According to r²SCAN, As1 Hf1 Se1 (space group Immm, No. 71) has a mean interband ε″ (800–2500 nm) of 12.